{"formula": "Ni₆CaNaK₄O₁₂", "sg": "P1", "xc": "r2SCAN+U", "shear modulus [GPa]": 27, "Young's modulus [GPa]": 70}
{"formula": "Li₄C₄Bi", "sg": "R3̄m", "xc": "DFT (PBEsol)", "shear modulus [GPa]": 32, "Young's modulus [GPa]": 84}
{"formula": "TiScCuBSe₂", "sg": "P3m1", "xc": "r2SCAN meta-GGA", "shear modulus [GPa]": 41, "Young's modulus [GPa]": 109}
{"formula": "NiTbC₂", "sg": "Amm2", "xc": "r2SCAN meta-GGA", "shear modulus [GPa]": 105, "Young's modulus [GPa]": 262}
{"formula": "Ta₃ScO₆", "sg": "P6₃22", "xc": "r2SCAN meta-GGA", "shear modulus [GPa]": 126, "Young's modulus [GPa]": 307}
{"formula": "SnCs₂GeTe₄", "sg": "P2₁/c", "xc": "r2SCAN+rVV10", "shear modulus [GPa]": 7, "Young's modulus [GPa]": 19}
{"formula": "In₂PdIr", "sg": "P4/mmm", "xc": "r2SCAN+rVV10", "shear modulus [GPa]": 62, "Young's modulus [GPa]": 167}
{"formula": "CsDySb2Te5", "sg": "Pnma", "xc": "r2SCAN+rVV10", "shear modulus [GPa]": 15, "Young's modulus [GPa]": 39}
{"formula": "FeF2", "sg": "Pa-3", "xc": "r2SCAN meta-GGA", "shear modulus [GPa]": 43, "Young's modulus [GPa]": 114}
{"formula": "Ga₂MgGe₂", "sg": "P3̄m1", "xc": "r2SCAN+rVV10", "shear modulus [GPa]": 14, "Young's modulus [GPa]": 38}
{"formula": "mitrofanovite Pt₃Te₄", "xc": "r2SCAN+rVV10", "shear modulus [GPa]": 35, "Young's modulus [GPa]": 89}
{"formula": "WMg₃O₆", "sg": "P2₁/c", "xc": "r2SCAN+U", "shear modulus [GPa]": 89, "Young's modulus [GPa]": 224}
{"formula": "Tb₄CO₃", "sg": "P2/c", "xc": "r2SCAN meta-GGA", "shear modulus [GPa]": 100, "Young's modulus [GPa]": 247}
{"formula": "Nb₃SnK₂O₉", "sg": "P3m1", "xc": "r2SCAN meta-GGA", "shear modulus [GPa]": 91, "Young's modulus [GPa]": 231}
{"formula": "AlTiB₂O₆", "sg": "P2/c", "xc": "r2SCAN+U", "shear modulus [GPa]": 107, "Young's modulus [GPa]": 273}
{"formula": "MgGe₂F₆", "sg": "Pmn2₁", "xc": "r2SCAN+rVV10", "shear modulus [GPa]": 23, "Young's modulus [GPa]": 55}
{"formula": "FeYB₂", "sg": "Pnma", "xc": "r2SCAN meta-GGA", "shear modulus [GPa]": 113, "Young's modulus [GPa]": 265}
{"formula": "K3LiSi4", "sg": "P21/c", "xc": "r2SCAN meta-GGA", "shear modulus [GPa]": 8, "Young's modulus [GPa]": 20}
{"formula": "PbGeF₆", "sg": "R3̄", "xc": "r2SCAN meta-GGA", "shear modulus [GPa]": 26, "Young's modulus [GPa]": 67}
{"formula": "Sn₂PdTl₂Cs₂Te₉", "sg": "P4/mbm", "xc": "r2SCAN+rVV10", "shear modulus [GPa]": 14, "Young's modulus [GPa]": 35}
{"formula": "TiHf₂GeO₈", "sg": "I4̄2m", "xc": "r2SCAN meta-GGA", "shear modulus [GPa]": 80.5, "Young's modulus [GPa]": 217}
{"formula": "Li₂GeSe₃", "sg": "Cc", "xc": "r2SCAN+rVV10", "shear modulus [GPa]": 13, "Young's modulus [GPa]": 34}
{"formula": "Mg₁₆La₂Li", "sg": "R3m", "xc": "r2SCAN meta-GGA", "shear modulus [GPa]": 26, "Young's modulus [GPa]": 64}
{"formula": "Ge₄S₅", "sg": "Cmcm", "xc": "r2SCAN+D4", "shear modulus [GPa]": 16, "Young's modulus [GPa]": 38}